{"compound": "Rb2Li2SnO4", "space_group": "C2/m", "method": "TASK", "direction-averaged hole mass m_h (harmonic mean) [m_0]": 2.196}
{"compound": "MgSnTeO6", "space_group": "P312", "method": "RPA@r2SCAN", "formation energy from the elements [eV/atom]": -1.82}